Calculated properties

- L10 MnIr in P4/mmm: r2SCAN mean coefficient of linear thermal expansion at 1000 K 10.2 10⁻⁶/K, mean coefficient of linear thermal expansion at 1300 K 10.4 10⁻⁶/K
- Sn3Ge in P-4m2: r2SCAN mean coefficient of linear thermal expansion at 1000 K 7.3 10⁻⁶/K, mean coefficient of linear thermal expansion at 1300 K 7.4 10⁻⁶/K
- AlB2-type niobium diboride: r2SCAN mean coefficient of linear thermal expansion at 1000 K 8.8 10⁻⁶/K, mean coefficient of linear thermal expansion at 1300 K 9.0 10⁻⁶/K
- Al4C4Hf in P-3m1, #164: r2SCAN mean coefficient of linear thermal expansion at 100 K 2.0 10⁻⁶/K, mean coefficient of linear thermal expansion at 200 K 4.3 10⁻⁶/K, mean coefficient of linear thermal expansion at 300 K 5.8 10⁻⁶/K, mean coefficient of linear thermal expansion at 400 K 6.7 10⁻⁶/K, mean coefficient of linear thermal expansion at 500 K 7.3 10⁻⁶/K, mean coefficient of linear thermal expansion at 700 K 7.8 10⁻⁶/K
- cinnabar (mercury(II) sulfide) in P3221, #154: r²SCAN+rVV10 mean coefficient of linear thermal expansion at 100 K 16.6 10⁻⁶/K, mean coefficient of linear thermal expansion at 200 K 17.5 10⁻⁶/K, mean coefficient of linear thermal expansion at 300 K 17.5 10⁻⁶/K, mean coefficient of linear thermal expansion at 400 K 17.5 10⁻⁶/K, mean coefficient of linear thermal expansion at 500 K 17.5 10⁻⁶/K, mean coefficient of linear thermal expansion at 700 K 17.5 10⁻⁶/K [experimental value: linear thermal expansion coefficient 22 10⁻⁶/K (cinnabar, single crystal, along c)]
- sillenite-type Bi12GeO20: r2SCAN mean coefficient of linear thermal expansion at 1000 K 17.1 10⁻⁶/K
- Co3Pt5 in P4/mmm, #123: r2SCAN mean coefficient of linear thermal expansion at 1000 K 11.5 10⁻⁶/K, mean coefficient of linear thermal expansion at 1300 K 11.6 10⁻⁶/K
- Au2Si2Y in I4/mmm, #139: r2SCAN mean coefficient of linear thermal expansion at 100 K 10.9 10⁻⁶/K, mean coefficient of linear thermal expansion at 200 K 13.6 10⁻⁶/K, mean coefficient of linear thermal expansion at 300 K 14.5 10⁻⁶/K, mean coefficient of linear thermal expansion at 400 K 14.8 10⁻⁶/K, mean coefficient of linear thermal expansion at 500 K 15.0 10⁻⁶/K, mean coefficient of linear thermal expansion at 700 K 15.2 10⁻⁶/K
- CoPt3 in Pm-3m, #221: r2SCAN mean coefficient of linear thermal expansion at 100 K 7.1 10⁻⁶/K, mean coefficient of linear thermal expansion at 200 K 9.1 10⁻⁶/K, mean coefficient of linear thermal expansion at 300 K 9.5 10⁻⁶/K, mean coefficient of linear thermal expansion at 400 K 9.7 10⁻⁶/K, mean coefficient of linear thermal expansion at 500 K 9.8 10⁻⁶/K, mean coefficient of linear thermal expansion at 700 K 9.9 10⁻⁶/K
- Al7GaN8 in Cm, #8: r2SCAN mean coefficient of linear thermal expansion at 200 K 1.7 10⁻⁶/K, mean coefficient of linear thermal expansion at 300 K 3.1 10⁻⁶/K, mean coefficient of linear thermal expansion at 400 K 4.1 10⁻⁶/K, mean coefficient of linear thermal expansion at 500 K 4.7 10⁻⁶/K, mean coefficient of linear thermal expansion at 700 K 5.3 10⁻⁶/K, mean coefficient of linear thermal expansion at 1000 K 5.7 10⁻⁶/K
- NbNiB2 in Pnma: r2SCAN mean coefficient of linear thermal expansion at 100 K 2.4 10⁻⁶/K, mean coefficient of linear thermal expansion at 200 K 5.0 10⁻⁶/K, mean coefficient of linear thermal expansion at 300 K 6.5 10⁻⁶/K, mean coefficient of linear thermal expansion at 400 K 7.3 10⁻⁶/K, mean coefficient of linear thermal expansion at 500 K 7.8 10⁻⁶/K, mean coefficient of linear thermal expansion at 700 K 8.3 10⁻⁶/K
- 3R-moly disulfide: r²SCAN+rVV10 mean coefficient of linear thermal expansion at 100 K 4.2 10⁻⁶/K, mean coefficient of linear thermal expansion at 200 K 6.5 10⁻⁶/K, mean coefficient of linear thermal expansion at 300 K 7.5 10⁻⁶/K, mean coefficient of linear thermal expansion at 400 K 7.9 10⁻⁶/K, mean coefficient of linear thermal expansion at 500 K 8.1 10⁻⁶/K, mean coefficient of linear thermal expansion at 700 K 8.3 10⁻⁶/K [experimental value: MoS2 (hexagonal, P63/mmc): linear thermal expansion coefficient 5.84 10⁻⁶/K (polycrystal, 300 to 810 K, pellet, 95% dense)]